Calculated properties

Formula, Symmetry, Case, Functional, Remark, Result
non-polar orthorhombic (Pbcn) Hf0.5Zr0.5O2 with Ba on 6.25% of the cation sites and Nb on 12.5% of the cation sites, -, "stress-free, one quasi-random Hf13Zr13Nb4Ba2O64 cell", PBEsol, not checked against measurements, energy above the polar orthorhombic phase (Pca2_1) 12.3 meV per formula unit
"H2S-covered zinc-blende ZnS(110) (one H2S per top Zn), a third of them dissociated into SH and H", -, "etch step *Zn + *SH + HF(g) + H2O(g) → *Zn-F + H2O(g) + H2S(g) (HF turning SH into H2S, with H2O as the proton's relay), 1.22 nm² supercell", HSE06-D3(BJ)//r2SCAN+rVV10, not checked against measurements; a lower path may exist; the reference surface relaxed to a lower form, "barrier height measured from the adsorbed state 1.24 eV; relative energy of the transition state, with the separated reactants as zero 0.13 eV"
silicon carbodiimide nitride, Aea2, W_i, HSE06, "a lower state may be missing; spin-orbit coupling matters here, and is left out; less sure for a partly filled d or f shell; the carriers may be the host's own; a charge may not be stable; the host's gap may be too narrow; this method missed its lab check", triple donor level (2+/3+) above E_v 0.38 eV; triple donor level (2+/3+) below E_c 5.40 eV; transition level (3-/1-) above E_v 5.07 eV; transition level (3-/1-) below E_c 0.72 eV
Ni segregated to the coincidence interface between Cu(111) and N-terminated wurtzite AlN(000-1), -, "interfacial solute density of one atom per 0.72 nm², 13:9 surface cells in coincidence at 13.9°, AlN side strained by -2.2% and -2.2%", RPBE, "the same calculation in r2SCAN missed its lab check; an idealized interface, with no sites tried inside the AlN; the cell's two interfaces act on each other across the thin layer; the conductor would break within itself first; the fracture surfaces are metastable", "Rice-Wang change in cleavage work per impurity atom (negative when embrittling), impurity left on the Cu side of the cleaved interface 0.02 eV"
gaseous Al(PH3), -, name: (phosphine)aluminium, binary-encounter-Bethe (BEB) theory on G0W0 levels//ωB97X-D3(BJ), this method missed its lab check, maximum total electron ionization cross section σ_max 10.6 Å²
Zn2SnO4 (P4122) with Ta on 12.5% of the Sn sites (1.5×10²¹ cm⁻³), -, "periodic array of neutral dopants, at the undoped r2SCAN lattice, no spin-orbit coupling", LAK on r2SCAN geometries, the same calculation in HSE06 missed its lab check, theoretical change in E_g with doping (host-like valence edge to host-like conduction edge) 0.156 eV
titanium diboride, P6/mmm, "vacancy-mediated migration of Mg, substitutional on the Ti site, paired with V_Ti", PBEsol on r2SCAN geometries, the same calculation in r2SCAN missed its lab check; may not be converged with the cell's size, diffusion activation energy at constant vacancy concentration 5.99 eV
beta-gallium oxide, -, "Rh_Ga, Ga site, CN = 6 (O), d_avg = 2.00 Å, M = 2 μB (q = +2), 1 μB (q = +1)", r²SCAN, one charge would lose its carrier to a band; such energies were too low in their lab check, "E_em for electron capture at q = +2 (vertical, if radiative) 2.50 eV"
cobalt monosilicide, P213, "freestanding (111) thin film (t = 0.76 nm), asymmetric 12-layer slab, Co-terminated top cut 0.71 Å above the underlying Si layer, ordered H adlayer of 3 atoms nm⁻² on top, 300 K, transport direction [10-1]", r²SCAN, "not checked against measurements; magnetic here, unlike the bulk, perhaps spuriously; functionals differ widely on its moments; very sensitive to the Fermi level", "ballistic conductance per unit width 0.625 G₀/nm; area-normalized ballistic conductance 0.0638 ×10¹⁵ S/m²; per-area ballistic conductance ratio (G/A)/(G/A)_bulk 0.968; conductivity ratio σ/σ_bulk assuming equal, constant relaxation times 1.05; majority-spin fraction of the ballistic conductance 99 %; fraction of the adsorbate-free film's ballistic conductance along the same lattice direction 0.348"
monoclinic HfO2(001) on amorphous SiO2, -, "O vacancy (charge 0; 0.8 Å into the monoclinic HfO2 from the interface; nearest its centre are Hf at 1.7 Å, Hf at 1.8 Å and O at 2.5 Å) in a stack", PBEsol on HSE06 geometries, atoms' shifts narrowly missed their lab check; one small model of the interface, "defect-induced initial-state Hf 4f core-level shift for one atom 1.7 Å from the defect center 0.00 eV; defect-induced initial-state Hf 4f core-level shift for one atom 1.8 Å from the defect center 0.32 eV; defect-induced initial-state O 1s core-level shift for one atom 2.5 Å from the defect center 0.32 eV; defect-induced initial-state O 1s core-level shift for one atom 2.8 Å from the defect center 0.20 eV; defect-induced ΔE_B(O 1s) (initial state, averaged over 2 atoms 2.9 Å from the defect center, lower of 2 distinct values there) 0.07 eV; initial-state O 1s BE shift due to the defect for the atom with the higher of 2 distinct values 2.9 Å from its center 0.18 eV"
gaseous AlCl3(CO), -, name: carbonyltrichloroaluminium, G0W0@ωB97X-D3(BJ)//ωB97X-D3(BJ), not checked against measurements, "vertical ionization energy from occupied level 8 (counted from the HOMO, degenerate levels as one) 24.9 eV; vertical ionization energy from occupied level 9 (counted from the HOMO, degenerate levels as one) 25.4 eV; vertical ionization energy from occupied level 10 (counted from the HOMO, degenerate levels as one) 38.0 eV"
(101)-oriented alpha-cristobalite SiO2 with 4.9 Q3 Si-OH surface sites per nm², -, "band of the O-H stretch of hydrogen-bonded OH bonded to Si (one mode per cell) at the reacting site after the step O-HfBr3* + H2S → O-HfBr2(SH)* + HBr (earlier: HfBr4 binds at O-H and loses Br as HBr), 1.6 nm² surface cell", rev-vdW-DF2, not checked against measurements; the product may have lower forms, "integrated IR absorption intensity per cell, polarised along the surface normal 220 km/mol"
silicon, -, "(As_Si + As_Si) complex, spin-polarized, total moment 1 μB at charge state +1 and 0 μB at charge state 0", r²SCAN, it has rearranged away from the named sites; the pair isn't bound at some charges; such values missed their lab check, "Franck–Condon energy E_FC in final charge state +1, from the ground-state geometry of initial charge state 0 0.68 eV; Franck–Condon energy E_FC in final charge state 0, from the ground-state geometry of initial charge state +1 0.01 eV"
a-InGaZnO (In:Ga:Zn = 3:1:1), -, "In atom (bonded to 5 O and 1 H; to 6 O without the defect; 1.85 Å from the defect) at an O vacancy with one H 2.9 Å away (charge -1; as H on metal; the missing O was bonded to 2 In, 1 Ga and 1 Zn; the metals nearest to the vacant site are In at 1.4 Å, Ga at 1.7 Å, In at 2.5 Å, Zn at 2.5 Å and In at 3.6 Å)", LAK on r2SCAN geometries, "such values missed their lab check, which had only other elements; a learned potential made the glass; metals trap two of the electrons, and in HSE06 such forms are almost never as stable as charge +1", ¹¹⁵In C_Q 185 MHz
additional titanium atom in the amorphous Al3O3N matrix, -, "q = 0, average of the lowest-energy sites of the cells", HSE06 on r2SCAN geometries, not checked against measurements; a learned potential made the glass, solution energy relative to a free Ti atom -2.50 eV
the reaction 5 Ti(N(CH3)2)4(g) + 6 SiH3Cl(g) → Ti5Si3(s) + 3 SiH2Cl2(g) + 20 CH3NCH2(g) + 16 H2(g), -, -, ωB97M-V with measured sublimation enthalpies and rev-vdW-DF2's formation energy of the solid, this method missed its lab check, "change in enthalpy on reaction, ΔH, at 298 K 19.78 eV"
tetragonal rutile tin dioxide, -, "V_Sn, M_tot = 0 μ_B at q = 0, M_tot = 1 μ_B at q = -1, metastable state at q = 0", r²SCAN, "the same atoms are lower as another defect; a lower electronic state was found; one vibration describes it poorly; such barriers missed their lab check, and real ones can be far lower", "hole capture barrier E_b (classical, CCD, initial charge state q = -1) 0.07 eV"
the reaction Cu(CH3CH(CH2)CH3)* → Cu* + CH3CH(CH2)CH3* on Al/Cu-terminated θ-CuAl2(101), -, -, harmonic transition-state theory on r2SCAN+rVV10//rev-vdW-DF2, "the same calculation in rev-vdW-DF2 missed its lab check on barriers; a bond is so stretched that an adsorbate may be little more than its pieces; the surface itself rearranges; only an estimate, as no saddle converged", log₁₀ of the forward rate constant k_f (s⁻¹) at 200 °C 10.4; log₁₀ of the forward rate constant k_f (s⁻¹) at 300 °C 10.7; log₁₀ of the forward rate constant k_f (s⁻¹) at 400 °C 11.0
cubic boron nitride, -, "(Be_B + Be_B) complex, charge -1, spin 1/2, about C2v symmetry, nucleus: B with 4 N at 1.53 to 1.57 Å, 2.95 Å from the atom with the most spin, mean of 4 alike", DD-PBE0 on HSE06 geometries, -, a_iso(¹¹B) -5.29 MHz; b(¹¹B) (A∥ = a + 2b) 0.57 MHz; nuclear quadrupole coupling constant of ¹¹B -0.44 MHz; atomic spin population (Voronoi partitioning) -0.003 electrons
dissociation of Rh(acac)3* into Rh(acac)2* and acac* on Rh(111) with 23.5 preadsorbed B atoms per nm², -, "1.57 nm² cell, acac: acetylacetonate", harmonic transition-state theory on r2SCAN+rVV10//rev-vdW-DF2, "the same calculation in rev-vdW-DF2 missed its lab check on clean surfaces' barriers; the surface itself rearranges; the layer has a lower arrangement that the search missed; the energy of spin polarization is rev-vdW-DF2's; the search may have missed a lower arrangement of the layer; DFT didn't follow the whole path; the slab's lower magnetic state isn't used; may be too fast, as any rise to the separated fragments isn't counted", log₁₀ of the forward rate constant k_f (s⁻¹) at 200 °C 1.2; log₁₀ of the forward rate constant k_f (s⁻¹) at 300 °C 3.2; log₁₀ of the forward rate constant k_f (s⁻¹) at 400 °C 4.7
a-InGaZnO (In:Ga:Zn = 1:1:4), -, "Zn atom (bonded to 4 O; 3.61 Å from the defect) at an O vacancy with one H 2.1 Å away (charge -1; as H on metal; the missing O was bonded to 1 Ga and 2 Zn; the metals nearest to the vacant site are Ga at 1.5 Å, Zn at 1.6 Å, Zn at 1.9 Å, Ga at 3.3 Å and Zn at 3.4 Å)", HSE06 on r2SCAN geometries, "such values missed their lab check; a learned potential made the glass; it may ionize in a larger cell; metals trap two of the electrons, and in HSE06 such forms are almost never as stable as charge +1", ⁶⁷Zn quadrupole coupling C_Q (eQV_zz/h) 24.9 MHz
"Ge(100) 2×1 with both atoms of every dimer bearing one Cl, and F in place of 0.8 Cl per nm²", -, 1.28 nm² supercell, r2SCAN+rVV10, -, back-bond scission count per cell 0
aluminum nitride, -, "(Si_Al + S_N) complex, charge +1, spin 1/2, about Cs symmetry, nucleus: Al with 4 N at 1.88 to 1.91 Å, 3.17 Å from the atom with the most spin, mean of 2 alike", r2SCAN on HSE06 geometries, the isotropic part lacks core polarization, ²⁷Al Fermi contact coupling A_iso 20.1 MHz; b(²⁷Al) = (A_∥ − A_iso)/2 1.45 MHz
Cu, Fm-3m, "ordered alloy with Ti on 1 of 16 Cu sites, neutral Cu15Ti cell of symmetry Im-3m, in tension along [110], other stresses relaxed", r²SCAN, -, tensile stress (true) at 1% extension 1.24 GPa; tensile stress (true) at 2.5% extension 2.75 GPa; tensile stress (true) at 5% extension 4.25 GPa; tensile stress (true) at 6.2% extension 4.46 GPa; tensile stress (true) at 7.5% extension 4.37 GPa; tensile stress (true) at 10% extension 2.87 GPa
"indium gallium oxide (amorphous, 3 In per 1 Ga)", -, "In atom (bonded to 5 O and 1 H; to 5 O without the defect; 1.81 Å from the defect) at an O vacancy holding two H (charge 0; as two H on metals; the missing O was bonded to 3 In and 1 Ga; nearest metals Ga at 2.1 Å, In at 2.2 Å, In at 2.2 Å, In at 2.3 Å and In at 3.6 Å)", HSE06 on r2SCAN geometries, "such values missed their lab check, which had only other elements; a learned potential made the glass", ¹¹⁵In C_Q 290 MHz
Ru2Si, Pnma, "free-standing 0.7 nm thick (100) film, 16 atomic layers, both faces Ru-terminated and cut 0.18 Å above the next Si layer, 300 K, current along [001]", PBEsol on rescaled r2SCAN geometries, not checked against measurements; functionals differ widely on its moments, "ballistic conductance per unit width 3.28 G₀/nm; area-normalized ballistic conductance 0.363 ×10¹⁵ S/m²; per-area ballistic conductance ratio (G/A)/(G/A)_bulk 0.664; conductivity ratio σ/σ_bulk assuming equal, constant relaxation times 0.373"
"gallium zinc oxide (amorphous, 2 Ga per 1 Zn)", -, "O atom (bonded to 2 Ga and 1 Zn; 2.62 Å from the defect) at interstitial H (charge -1; as H on metal; nearest metals Ga at 1.6 Å, Ga at 2.5 Å, Zn at 2.6 Å, Ga at 2.9 Å and Ga at 3.1 Å)", r²SCAN, "not checked against measurements; a learned potential made the glass; usually not the lowest form at this charge; without the cell's charged background, about 0.2 eV higher per unit of positive charge; with the core hole its sign may differ", initial-state oxygen 1s core-electron binding energy minus its mean value in the film without defects 0.17 eV; initial-state chemical shift of the O 1s XPS binding energy from the same atom's defect-free value -0.18 eV
rutile (titanium dioxide), -, "Cr_Ti, charge +1, spin 1/2, about C1 symmetry, nucleus: O with 1 Cr at 1.84 Å and 2 Ti at 2.01 to 2.06 Å, 1.84 Å from the atom with the most spin", DD-PBE0 on HSE06 geometries, -, isotropic hyperfine interaction with the oxygen-17 nucleus 3.16 MHz; ¹⁷O anisotropic HFCC A_aniso (A∥ = A_iso + 2A_aniso) -8.78 MHz; e²qQ/h for ¹⁷O -3.02 MHz; atomic spin population (Voronoi partitioning) 0.001 electrons
"reconstructed β-Si3N4(0001) surface, free of adsorbates", -, "one impact of a neutral 75 eV Ar atom, normal incidence, aimed 0.1 Å from the highest Si atom, along a line passing 0.10 Å from Si 0.6 Å below the top and 1.66 Å from N at the top, slab at 0 K, depths measured down from the host's highest atom, negative above it", r2SCAN molecular dynamics, "one trajectory, not a mean", ΔE_pot at 254.3 fs 18.74 eV
−1.5% in-plane-strained GaAs(110) with no spectator adsorbates, -, "reaction CH3* + H* → CH4(g) (recombinative desorption) at two bonded surface atoms (Ga-CH3 and As-H), 1.31 nm² supercell", r2SCAN+rVV10, not checked against measurements, "ΔE_rxn (separated products) -0.18 eV; ΔE_rxn (adsorbed products, before desorption) -0.36 eV; desorption energy of the gaseous product 0.18 eV"
N-terminated ε-TaN(10-11) surface with one N atom of its top plane replaced by Ga, -, Ga does not stay on-site when relaxed, rev-vdW-DF2, "this method missed its lab check on pure metals; metastable, as the impurity lies lower away from the site", "replacement energy of N by Ga (Ga from GaH3 gas − 3/2 H2, N to NH3 gas − 3/2 H2) 0.32 eV; impurity segregation energy, E(this site) − E(same site type 4.8 Å deep) -5.36 eV"
"gallium zinc oxide (amorphous, 5 Ga per 1 Zn)", -, "Ga atom (bonded to 4 O; 3.09 Å from the defect) at an O vacancy (charge +2; the missing O was bonded to 3 Ga; nearest metals Ga at 2.2 Å, Ga at 2.5 Å, Ga at 2.6 Å, Ga at 3.1 Å and Zn at 3.1 Å)", r²SCAN, such values missed their lab check; a learned potential made the glass, ⁷¹Ga quadrupole coupling C_Q (eQV_zz/h) 13.6 MHz; quadrupolar asymmetry 0.40